First-principles data

When ScNbRu$_2$ (Fm$\bar{3}$m) is calculated with r²SCAN, the magnetic moment is 0.00 μ_B/atom.
We ran r²SCAN on LaPO4 (P6222) and found that its magnetic moment is 0.00 μ_B/atom.
When Tl2TaMoS4 (P-6m2) is calculated with rev-vdW-DF2, the magnetic moment is 0.00 μ_B/atom.
We ran r2SCAN+rVV10 on Ba$_2$Ca$_2$Bi$_2$O (I4/mmm) and found that its magnetic moment is 0.00 μ_B/atom.